compound  system  functional  remark  result
amorphous SiO₂ with a surface OH density of 4.1 nm⁻²  reaction O-H* + AlMe3 → O-AlMe2* + CH4 (first ligand exchange), in-plane supercell area of 1.45 nm²  r²SCAN+rVV10  not checked against measurements; one patch of a glass that a learned potential made  adsorption energy before reaction (negative if bound) -1.17 eV; reaction energy (from the separated reactants to the separated products) -2.44 eV; reaction energy (from the separated reactants to the separated products, at the best site found) -2.75 eV; reaction energy (from the separated reactants to the adsorbed products, before desorption) -2.56 eV; desorption energy of the gaseous product 0.11 eV
strained Si(001)-2x1:Cl (−3.0% in-plane, negative for compression)  reaction H(g) + Cl* → HCl(g) (abstraction by a radical) at a surface Si atom, A = 2.22 nm² per surface cell  RPBE//r²SCAN+rVV10  not checked against measurements  adsorption energy before reaction (negative if bound) 0.04 eV; reaction energy (from the separated reactants to the separated products) -0.78 eV; reaction energy (from the separated reactants to the adsorbed products, before desorption) -0.72 eV; desorption energy of the gaseous product -0.07 eV